At the RPBE//rev-vdW-DF2 level, the surface step CH2CHC(O)CHCHCCH* + O* → CHCHC(O)CHCHCCH* + OH* on the (110) face of molybdenum (remark: not checked against measurements) shows a ΔE_rxn (species adsorbed separately) of 0.53 eV.
At the rev-vdW-DF2 level, the reaction Ru(hfac)2(CO)* → Ru(hfac)(CO)* + hfac* on Ru(0001) (hfac: hexafluoroacetylacetonate) (remark: this method puts whole depositions too far uphill) shows a ΔE_rxn (species adsorbed separately) of 0.01 eV.